When As4Ga4HgS(11-20) surface [R3m] (4.0 Å thin film) is calculated with HLE17 (remark: doubtful: the cells may differ in a second way, such as a distortion that only some of them made, so their differences needn't come from the stated change), the ionization potential is 6.57 eV.

We ran HSE06 hybrid DFT on BaCrO4(001) surface [Cmcm] (7.9 Å thin film) and found that its ionization potential is 7.94 eV.

We ran HSE06 hybrid DFT on the (010) surface of MgHgS2 [Pmc21] (14.0 Å film) and found that its ionization potential is 6.83 eV.

We ran r2SCAN meta-GGA on BrLiO2Po(001) surface [P2_1/m] (7.2 Å thin film) and found that its ionization potential is 6.01 eV.

We ran r2SCAN meta-GGA on MgRb2Se4Zn2(010) surface [C2/m] (8.0 Å thin film) and found that its ionization potential is 4.59 eV.

When ordered Cd0.5Hg0.5Te(110) surface [I-42d] (11.5 Å thin film) is calculated with BLYP, the ionization potential is 4.78 eV.

When the (010) surface of IrPTe [Pca21] (12.1 Å film) is calculated with GGA-PBEsol, the ionization potential is 5.07 eV.

When CdF4Rb2(001) surface [I4/mmm] (6.9 Å thin film) is calculated with HSE06 hybrid DFT, the ionization potential is 6.84 eV.

We ran r2SCAN meta-GGA on Ba2BiLi2Sb(11-20) surface [P-6m2] (7.4 Å thin film) and found that its ionization potential is 3.40 eV.

When a film, in (100) orientation, of BeTe3Zn2 (t_film ≈ 8 Å, surface ∥ parent {110}_cubic, outermost Te → S) is calculated with r2SCAN meta-GGA, the ionization potential is 5.64 eV.

We ran HSE06 hybrid DFT on HfS(110) surface [I4_1md] (11.9 Å thin film) and found that its ionization potential is 2.89 eV.

We ran r2SCAN meta-GGA on AuBiO2(001) surface [P2_1/m] (11.8 Å thin film) and found that its ionization potential is 4.91 eV.

We ran HSE06 hybrid DFT on a 2D sheet of Cr2MnO8 [P-3] (1L) and found that its ionization potential is 9.93 eV.

We ran r2SCAN meta-GGA on ordered Mg0.5Zn0.5Te(010) surface [Pna2_1] (8.9 Å thin film) and found that its ionization potential is 5.89 eV.

When ordered LiTe0.5S1.5(001) surface [P2_1/c] (7.7 Å thin film) is calculated with rMS-RPBEl, the ionization potential is 5.52 eV.

We ran GGA-PBEsol on the (11-20) surface of BaNiO3 [P63mc] (8.4 Å film) and found that its ionization potential is 4.87 eV.